LiVO<sub>2</sub>(TeO<sub>3</sub>) (P2<sub>1</sub>2<sub>1</sub>2<sub>1</sub>), Si substitutional on vanadium by HSE06 → ε(+/-) − E<sub>v</sub> 1.15 eV, E<sub>c</sub> − ε(+/-) 2.87 eV
Y4PdAu3 (Pmm2), (011) surface, ending in half a plane of Au over Au and Y and, on the other side, ending in half a plane of Au over Y by r2SCAN → averaged surface energy E<sub>surf</sub> 1.40 J/m^2, average of the principal surface stresses (mean of both faces, tension positive) 0.3 N/m
lithium hexahydroxostannate (011) (P2<sub>1</sub>/c), top layer a half-occupied layer of H, then Li, from the bulk band edges by r2SCAN → conduction band minimum below the vacuum level 1.80 eV
ceria (CeO2) (Fm-3m), Sc on Ce's site next to a vacancy of O by r2SCAN → association energy (positive if bound) for (Sc<sub>Ce</sub>-V<sub>O</sub>)<sup>2+</sup> formed from Sc<sub>Ce</sub><sup>0</sup> + V<sub>O</sub><sup>2+</sup> 0.68 eV, association energy (positive if bound) for (Sc<sub>Ce</sub>-V<sub>O</sub>)<sup>+</sup> formed from Sc<sub>Ce</sub><sup>-</sup> + V<sub>O</sub><sup>2+</sup> 0.85 eV